First-principles data

With HSE06, we obtain for MgLa2Y(110) surface (space group #99) (7.8 Å thin film) a calculated energy gap of 0.00 eV.
Calculations on TiAu2Zn2 (space group #63) with HSE06 yield a calculated energy gap of 0.00 eV.